DFT results

cubic V3Fe5 (Im-3m)
functional: r2SCAN meta-GGA
magnetisation: 0.79 T
spin polarisation at Fermi level: 43 %

monoclinic CsNa2MoF6 (P2_1/c)
functional: r2SCAN+U
magnetisation: 0.21 T

TlLa7Cl12 (R-3)
functional: r2SCAN+rVV10
magnetisation: 0.038 T

orthorhombic ScUTe3 (Cmcm)
functional: r2SCAN+rVV10
magnetisation: 0.23 T
spin polarisation at Fermi level: 66 %

tetragonal ZrRhPt6 (P4/mmm)
functional: r2SCAN meta-GGA
magnetisation: 0.18 T
spin polarisation at Fermi level: -35 %

tetragonal Sr2La4Mg2RuO12 (I4/mmm)
functional: r2SCAN meta-GGA
magnetisation: 0.082 T
spin polarisation at Fermi level: -94 %

triclinic MgMnV5O12 (P1)
functional: r2SCAN+U
magnetisation: 0.50 T

orthorhombic Sc7Pt2S2 (Imm2)
functional: r2SCAN meta-GGA
magnetisation: 0.027 T
spin polarisation at Fermi level: 2 %

orthorhombic Fe2Pd6Cu (Fmmm)
functional: r2SCAN meta-GGA
magnetisation: 0.80 T
spin polarisation at Fermi level: -56 %

orthorhombic VRh4Zn3 (Pmmm)
functional: r2SCAN meta-GGA
magnetisation: 0.039 T
spin polarisation at Fermi level: 14 %

tetragonal V3Mn2Co (P4/mmm)
functional: r2SCAN meta-GGA
magnetisation: 0.25 T
spin polarisation at Fermi level: 36 %

GdSi3N5 (P212121)
functional: r2SCAN meta-GGA
magnetisation: 0.79 T